Calculations on an F atom (in FN; bonded to N) of reacted NF3 (split into FN (on O) and 2 × F (on Hf)) on hydroxylated monoclinic HfO2(-111), with 2.3 terminal OH and 2.3 bridging OH per nm² (coverage 0.76 per nm²) with r2SCAN on r2SCAN+rVV10 geometries (remark: other products may be lower) yield a net Bader charge of the fluorine atom in the ground state of -0.34 e.
Calculations on an F atom (in ClF, which has no bond to the surface; bonded to Cl) of reacted ClF3 (split into ClF (with no bond to the surface), CH3F (with CH3 from the slab, with no bond to the surface) and F (on Si)) on α-cristobalite SiO2(101) with 4.9 Si-CH3 per nm² (coverage 0.61 per nm²) with r2SCAN on r2SCAN+rVV10 geometries (remark: other products may be lower) yield a net Bader charge of the fluorine atom in the ground state of -0.42 e.
Calculations on an F atom (bonded to Al of the surface; accepting an H bond from F, accepting 2 H bonds from N) of reacted F2 (split into HF (with H from the slab, with no bond to the surface) and F (on Al)) on AlN(0001) with 75% NH2 and 25% NH3 on the top-layer Al sites (coverage 1.00 × 10¹⁴ cm⁻²) with r2SCAN on r2SCAN+rVV10 geometries (remark: the slab has an unscreened polarization field; other products may be lower) yield a net Bader charge of the fluorine atom in the ground state of -0.88 e, a Bader charge on F in the core-hole state, including the charge of the hole of -0.06 e and an adsorbate Bader electron gain in the core-hole state (overstates charge transfer) of 0.15.
With r2SCAN on r2SCAN+rVV10 geometries, we obtain for an F atom (bonded to Mo; one of 2 alike) of intact adsorbed MoF6 on adsorbate-free Mo (110) facet (coverage 0.89 × 10¹⁴ cm⁻²) (remark: at best metastable, as a reacted form is lower) a net Bader charge of the fluorine atom in the ground state of -0.59 e.
With r2SCAN on r2SCAN+rVV10 geometries, we obtain for an F atom (bonded to 2 Zr of the surface) of reacted hexafluorobutadiene (split into C4F4 (on O and Zr) and 2 × F (on Zr)) on bare m-ZrO2(-111) surface (coverage 0.75 × 10¹⁴ cm⁻²) (remark: other products may be lower) a net Bader charge of the fluorine atom in the ground state of -0.77 e, a Bader charge on F in the core-hole state, including the charge of the hole of -0.03 e and an adsorbate Bader electron gain in the core-hole state (overstates charge transfer) of 0.19.
Calculations on an F atom (in F5Mo; bonded to Mo, and to Co of the surface; F-Mo 1.94 Å, F-surface Co 2.10 Å; one of 2 alike) of reacted MoF6 (split into F5Mo (on Co) and F (on Co)) on adsorbate-free Co (0001) facet (coverage 1.19 × 10¹⁴ cm⁻²) with r2SCAN on r2SCAN+rVV10 geometries (remark: other products may be lower) yield a net Bader charge of the fluorine atom in the ground state of -0.65 e, a Bader charge on F in the core-hole state, including the charge of the hole of -0.03 e and an adsorbate Bader electron gain in the core-hole state (overstates charge transfer) of 0.66.
Calculations on an F atom (in F5Mo; bonded to Mo, and to Al of the surface; one of 3 alike) of the adsorbed product of the step MoF6 → MoF5* + F* on clean α-Al2O3(0001) surface (coverage 0.73 × 10¹⁴ cm⁻²) with r2SCAN on r2SCAN+rVV10 geometries (remark: the product may have lower forms) yield a net Bader charge of the fluorine atom in the ground state of -0.77 e and a range (max − min) of F 1s shifts over like atoms in the initial-state approximation of 0.47 eV.
With r2SCAN on r2SCAN+rVV10 geometries, we obtain for an F atom (bonded to B; one of 2 alike) of intact adsorbed BF3 on (2×2) phase of fcc-site O on Ir(111) at 1/4 ML coverage (coverage 0.98 × 10¹⁴ cm⁻²) (remark: a bond of the surface opens) a net Bader charge of the fluorine atom in the ground state of -0.83 e, a Bader charge on F in the core-hole state, including the charge of the hole of -0.01 e and an adsorbate Bader electron gain in the core-hole state (overstates charge transfer) of 0.22.
With r2SCAN on r2SCAN+rVV10 geometries, we obtain for an F atom (bonded to Al of the surface) of reacted CF3 (split into CF2 (on Ni) and F (on Al)) on pristine NiAl (110) facet (coverage 1.08 × 10¹⁴ cm⁻²) (remark: other products may be lower) a net Bader charge of the fluorine atom in the ground state of -0.87 e, a Bader charge on F in the core-hole state, including the charge of the hole of -0.07 e and an adsorbate Bader electron gain in the core-hole state (overstates charge transfer) of 0.36.
Calculations on an F atom (bonded to Si of the surface; accepting an H bond from F) of reacted XeF2 (split into Xe (with no bond to the surface), F (on Si) and HF (with H from the slab, with no bond to the surface)) on hydrogen-passivated Si(111) surface with one H per outermost Si atom (coverage 0.87 × 10¹⁴ cm⁻²) with r2SCAN on r2SCAN+rVV10 geometries (remark: other products may be lower) yield a net Bader charge of the fluorine atom in the ground state of -0.87 e, a Bader charge on F in the core-hole state, including the charge of the hole of -0.08 e and an adsorbate Bader electron gain in the core-hole state (overstates charge transfer) of 0.17.
Calculations on the F interstitial (F_{i}) in palladium silicide (space group P-62m, no. 189) (F at its preferred site, with 1 Si in its coordination shell) with r2SCAN yield a Bader charge on F of -0.90 e and a QTAIM atomic basin volume of F of 10.0 Å³.
Calculations on an F atom (in F5W; bonded to W; one of 3 alike) of reacted WF6 (split into F5W (on Al) and F (on Al)) on bare Al(111) (coverage 0.91 per nm²) with r2SCAN on r2SCAN+rVV10 geometries (remark: other products may be lower) yield a net Bader charge of the fluorine atom in the ground state of -0.60 e, a Bader charge on F in the core-hole state, including the charge of the hole of 0.02 e, an adsorbate Bader electron gain in the core-hole state (overstates charge transfer) of 0.81 and a range (max − min) of F 1s shifts over like atoms in the initial-state approximation of 0.07 eV.
Calculations on F at a vacancy trap on the Al sublattice of titanium trialuminide (space group I4/mmm, no. 139) (most favorable of the nonequivalent Al sites, F surrounded by 2 Ti and 2 Al atoms) with r2SCAN yield a Bader charge on F of -0.84 e and a QTAIM atomic basin volume of F of 11.2 Å³.
With r2SCAN on r2SCAN+rVV10 geometries, we obtain for an F atom (bonded to Si of the surface; accepting an H bond from N) of reacted MoF6 (split into F5H2MoN (with NH2 from the slab, with no bond to the surface) and F (on Si)) on NH2/NH-terminated β-Si3N4(0001) with 6.0 NH2 nm⁻² and 6.0 NH nm⁻² (coverage 0.67 × 10¹⁴ cm⁻²) (remark: other products may be lower) a net Bader charge of the fluorine atom in the ground state of -0.86 e, a Bader charge on F in the core-hole state, including the charge of the hole of -0.05 e and an adsorbate Bader electron gain in the core-hole state (overstates charge transfer) of 0.12.
With r2SCAN on r2SCAN+rVV10 geometries, we obtain for an F atom (bonded to W; one of 2 alike) of intact adsorbed WF6 on pristine TiN (100) facet (coverage 0.86 × 10¹⁴ cm⁻²) a net Bader charge of the fluorine atom in the ground state of -0.62 e, a Bader charge on F in the core-hole state, including the charge of the hole of 0.02 e, an adsorbate Bader electron gain in the core-hole state (overstates charge transfer) of 0.86 and a range (max − min) of F 1s shifts over like atoms in the initial-state approximation of 0.20 eV.
Calculations on the complex formed by substitutional Si and the F interstitial (Si_{Ge}–F_{i}) in diamond-cubic germanium (at the measured lattice, charge +1, atom: F with 1 Si at 1.69 Å and 1 Ge at 1.99 Å, part of the defect) with r2SCAN yield a net Bader charge on F in the ground state of -0.90 e.